First-principles data

Within derived from r2SCAN and from diffusion Monte Carlo on cohesion (with LDA's fixed nodes), Sc2OSe2 (space group Pnma, orthorhombic) is found to have a cohesive energy per volume by diffusion Monte Carlo of 0.300 eV/Å³.
SiTeS (space group P21/c, monoclinic) was studied in derived from r2SCAN and from diffusion Monte Carlo on cohesion (with LDA's fixed nodes), where its cohesive energy per volume by diffusion Monte Carlo equals 0.120 eV/Å³.
Y4Zr3O12 (space group P-1) was studied in derived from r2SCAN and from diffusion Monte Carlo on cohesion (with LDA's fixed nodes), where its cohesive energy per volume by diffusion Monte Carlo equals 0.567 eV/Å³.
Within derived from r2SCAN and from diffusion Monte Carlo on cohesion (with LDA's fixed nodes), B8O (space group Cm, monoclinic) is found to have a cohesive energy per volume by diffusion Monte Carlo of 0.840 eV/Å³.
Mg6SiO8 (space group Fm-3m) was studied in derived from r2SCAN and from diffusion Monte Carlo on cohesion (with LDA's fixed nodes), where its cohesive energy per volume by diffusion Monte Carlo equals 0.565 eV/Å³.
Al4Y4O11 (space group P1, triclinic) was studied in derived from r2SCAN and from diffusion Monte Carlo on cohesion (with LDA's fixed nodes), where its cohesive energy per volume by diffusion Monte Carlo equals 0.637 eV/Å³.